First-principles data

Q: What does r2SCAN+rVV10 with HSE06 band edges give for Pnma Ni3B(010) on Fm-3m Na2Te(111) (remark: this method failed a lab check: a barrier's change between two metals on one substrate)?
A: The electron barrier is 0.472 eV and the hole barrier is 2.25 eV.

Task: estimate the r2SCAN+rVV10 result for P42/mnm IrO2(100) on I4/mcm CuAl2(211).
Answer: work of separation 4.41 J/m², shortest distance across 1.75 Å and contact potential 1.89 eV

Q: What does r2SCAN+rVV10 give for face-centered cubic Au(100)/cubic ZnGa<sub>2</sub>O<sub>4</sub>(100)?
A: The shortest distance across is 2.23 Å and the interface dipole is -0.640 eV.

Q: What does r2SCAN+rVV10 give for CoAl(110) in contact with Ti-terminated Ti<sub>3</sub>SiC<sub>2</sub>(0001)?
A: The work of separation is 4.64 J/m², the work of adhesion (at most twice the metal's surface energy) is 4.64 J/m² and the spacing is 2.32 Å.

Task: estimate the r2SCAN+rVV10 result for B1 TbTe(100)/face-centered cubic Pd(100).
Answer: work of separation 3.05 J/m², shortest distance across 2.52 Å and contact potential -1.89 eV

Task: estimate the r2SCAN+rVV10 result for Zr<sub>6</sub>CuSn<sub>2</sub> (space group Cmcm, #63) (remark: the magnetic order is undecided).
Answer: magnetic moment 0.00 μB/atom

Task: estimate the r2SCAN+rVV10 result for face-centered cubic Pd(111)/t-ZrO<sub>2</sub>(101).
Answer: shortest distance across 2.08 Å and interface dipole 0.277 eV

Q: What does r2SCAN+rVV10 give for TaN(10-10) [P-6m2]/hexagonal TaSi<sub>2</sub>(0001)?
A: The work of separation is 2.60 J/m², the shortest distance across is 1.82 Å and the contact potential is 1.26 eV.